Calculated properties

At the r²SCAN+U level, spinel calcium ferrite shows a crystallographic density D_x of 4.20 g cm⁻³ and an energy relative to the most stable decomposition products of 75 meV/atom. In the lab, CaFe2O4 (Pnma) shows a density of 4.68 g/cm³. According to r²SCAN+rVV10, Ti2RuBeP2 (space group P-4m2) has a net spin moment of 0.00 μB/atom. According to r2SCAN, CrB-type vanadium monoboride has a compression modulus of 288 GPa. At the r2SCAN level, monoclinic Li7N2Cl (space group C2/c) shows a crystallographic density D_x of 1.60 g cm⁻³, an energy relative to the most stable decomposition products of 68 meV/atom and a cohesive energy (E_coh) of 2.91 eV per atom. At the r2SCAN level, tetragonal LiNdTiO4 (space group P4/nmm) shows a crystallographic density D_x of 5.22 g cm⁻³ and an energy relative to the most stable decomposition products of 15 meV/atom. According to HSE06, Ba4HfSb2Se2S (space group R3m) has a net spin moment of 0.00 μB/atom. According to r2SCAN, trigonal ordered Sr0.5Ca0.5Cu2S2 (space group P-3m1) has an electronic dielectric constant of 7.46. According to r2SCAN, MnCoIrGe (space group P42/mmc) has a heat of formation of -0.31 eV per atom. According to r²SCAN+rVV10, orthorhombic Rb2NaGaBi2 (space group Ibam) has a cell volume per atom of 36.0 A^3/atom. According to r2SCAN, LiYSn (space group P63/mmc) has an elastic shear modulus of 40 GPa and an elastic modulus of 96 GPa. At the HSE06 level, tetragonal ordered In0.2Al0.8As (space group I-4) shows a theoretical minimum direct band gap of 2.41 eV. According to r²SCAN+U, trigonal NdMnReO6 (space group P312) has a crystallographic density D_x of 6.63 g cm⁻³ and an energy relative to the most stable decomposition products of 92 meV/atom. According to r2SCAN, trigonal BaCuAuH (space group P3m1) has a net spin moment of 0.00 μB/atom. At the r²SCAN+rVV10 level, Ca4SbAsO (space group I4mm) shows a frequency of the lowest-lying optic mode at the zone centre of 92 1/cm and a highest zone-centre phonon wavenumber with the longitudinal-optical (LO) correction of 433 1/cm. At the r²SCAN+U+rVV10 level, orthorhombic KMnBr3 (space group Pnma) shows a maximum altermagnetic splitting ΔE_max of 0.07 eV, a mean altermagnetic spin-splitting energy ⟨ΔE⟩ of 0.005 eV and an energy gain of the most stable altermagnetic configuration over the lowest non-altermagnetic one of 0.0 meV per magnetic atom. According to PBE, Cs2AgI (space group R-3m) has a net spin moment of 0.00 μB/atom. At the r²SCAN+rVV10 level, YBi3Se3S3 (space group C2/m) shows a crystallographic density D_x of 6.28 g cm⁻³, an energy relative to the most stable decomposition products of 29 meV/atom and a cohesive energy (E_coh) of 3.84 eV per atom. At the r²SCAN+rVV10 level, triclinic BaSbO2(OH)3 (space group P1) shows a cell volume per atom of 10.7 A^3/atom. According to PBE, monoclinic LiLuO2 (space group P21/c) (compare: structure) has a volume per atom (PBE) of 10.71 A^3/atom and a PBE formation energy of -2.858 eV per atom. At the HSE06 level, monoclinic Ca2C3 (space group C2/m) shows a theoretical minimum direct band gap of 1.99 eV. At the HSE06 level, double perovskite Ca2LuTaO6 shows a theoretical minimum direct band gap of 5.69 eV. According to r2SCAN, orthorhombic BaFe2S3 (space group Cmcm) has a compression modulus of 40 GPa. At the PBE level, orthorhombic ZrCrB4 (space group Cmmm) shows a theoretical band-gap energy of 0.00 eV. According to r2SCAN, monoclinic ordered Cd0.75Zn0.25Te0.5Se0.5 (space group P21) has a net spin moment of 0.00 μB/atom. At the r²SCAN+U+rVV10 level, Na2FeCl4 (space group Pbam) shows a crystallographic density D_x of 2.69 g cm⁻³ and an energy relative to the most stable decomposition products of 3 meV/atom. At the PBE+U fit to orders level, orthorhombic Cr2VWO8 (space group Immm) (transition: Curie) shows a Curie-Weiss temperature from energy mapping of 100 K, a magnon band width W_mag (fit to spin configurations) of 127 meV and a spin-wave stiffness D from energy mapping of 70 meV Å². At the G0W0 with spin-orbit coupling level, cubic rubidium chloride (space group Pm-3m) shows a theoretical band-gap energy of 8.32 eV. Experimentally, RbCl (NaCl type, Fm-3m) has a band gap of 8.2 eV. According to PBE, monoclinic Ti2Nb3 (space group C2/m) has a cell volume per atom of 17.7 A^3/atom. At the HSE06 level, rhombohedral CNI (space group R3m) shows a theoretical minimum direct band gap of 5.70 eV. At the r2SCAN level, orthorhombic Ta2VO6 (space group Pnnm) shows a theoretical minimum direct band gap of 0.23 eV. At the r²SCAN+U+rVV10 level, W2HI5 (space group Amm2) shows a theoretical minimum direct band gap of 2.72 eV. At the r²SCAN+rVV10 level, tetragonal CsRbS (space group P4/nmm) shows a heat of formation of -1.24 eV per atom.